amorphous Ga-Zn mixed oxide with a molar Ga-to-Zn ratio of 1:5, Zn atom (bonded to 4 O at 1.92 to 2.02 Å), defect-free, melt-quenched sample 7 | HSE06 on r2SCAN geometries (remark: such values missed their lab check; a learned potential made the glass) | quadrupole coupling C_Q of ⁶⁷Zn 25.7 MHz
amorphous In-Ga-Zn-O (In:Ga:Zn = 1:4:1), Zn atom (bonded to 5 O at 1.89 to 2.34 Å), defect-free, melt-quenched sample 5 | HSE06 on r2SCAN geometries (remark: such values missed their lab check; a learned potential made the glass) | quadrupole coupling C_Q of ⁶⁷Zn -28.0 MHz
amorphous InGaZnO4 of low density (5.24 g/cm³), Zn atom (bonded to 4 O; 2.46 Å from the defect) at an O vacancy with one H 4.2 Å away (charge -1; as H on metal; the missing O was bonded to 2 In and 1 Zn; the metals nearest to the vacant site are In at 1.6 Å, In at 1.8 Å, Zn at 2.2 Å, Zn at 2.6 Å and In at 3.4 Å) | LAK on r2SCAN geometries (remark: such values missed their lab check; a learned potential made the glass; metals trap two of the electrons, and in HSE06 such forms are almost never as stable as charge +1) | quadrupole coupling C_Q of ⁶⁷Zn 20.7 MHz
amorphous Ga-Zn oxide (Ga:Zn = 1:1), Zn atom (bonded to 5 O; 3.96 Å from the defect) at an O vacancy (charge 0; the missing O was bonded to 1 Ga and 3 Zn; nearest metals Zn at 1.5 Å, Zn at 1.6 Å, Zn at 1.9 Å, Ga at 1.9 Å and Zn at 3.7 Å) | LAK on r2SCAN geometries (remark: such values missed their lab check; a learned potential made the glass) | quadrupole coupling C_Q of ⁶⁷Zn -23.1 MHz
amorphous In-Ga-Zn-O (In:Ga:Zn = 3:1:2), Zn atom (bonded to 4 O; 2.81 Å from the defect) at an O vacancy (charge +2; the missing O was bonded to 2 In, 1 Ga and 1 Zn; nearest metals In at 2.0 Å, Ga at 2.1 Å, In at 2.6 Å, Zn at 2.8 Å and Zn at 3.2 Å) | DFT (r2SCAN) (remark: such values missed their lab check; a learned potential made the glass; includes a lasting rearrangement of the glass) | quadrupole coupling C_Q of ⁶⁷Zn 37.3 MHz | field-gradient asymmetry η 0.41
amorphous In-Zn oxide (In:Zn = 2:1), Zn atom (bonded to 4 O; to 5 O without the defect; 2.36 Å from the defect) at an O vacancy holding one H (charge +1; as H on metal; the missing O was bonded to 3 In and 1 Zn; nearest metals In at 2.1 Å, Zn at 2.4 Å, In at 2.6 Å, In at 2.7 Å and In at 3.0 Å) | HSE06 on r2SCAN geometries (remark: such values missed their lab check; a learned potential made the glass; includes a lasting rearrangement of the glass) | quadrupole coupling C_Q of ⁶⁷Zn 31.3 MHz
amorphous In-Ga-Zn-O (In:Ga:Zn = 2:1:1), Zn atom (bonded to 4 O; 3.05 Å from the defect) at an O vacancy holding one H (charge -1; as H on metal; the missing O was bonded to 1 In, 1 Ga and 1 Zn; nearest metals Zn at 1.5 Å, Ga at 1.8 Å, In at 2.0 Å, Ga at 2.7 Å and Zn at 3.5 Å) | LAK on r2SCAN geometries (remark: such values missed their lab check; a learned potential made the glass; the structure isn't a minimum in HSE06; it may ionize in a larger cell; metals trap two of the electrons, and in HSE06 such forms are almost never as stable as charge +1) | quadrupole coupling C_Q of ⁶⁷Zn 21.9 MHz
amorphous In-Ga-Zn-O (In:Ga:Zn = 2:3:1), Zn atom (bonded to 3 O; to 4 O without the defect; 2.85 Å from the defect) at an O vacancy holding one H (charge +1; as H on metal; the missing O was bonded to 2 Ga and 1 Zn; nearest metals Ga at 1.7 Å, Zn at 2.2 Å, Ga at 2.2 Å, Zn at 2.8 Å and Ga at 3.2 Å) | HSE06 on r2SCAN geometries (remark: such values missed their lab check; a learned potential made the glass; includes a lasting rearrangement of the glass) | quadrupole coupling C_Q of ⁶⁷Zn 45.5 MHz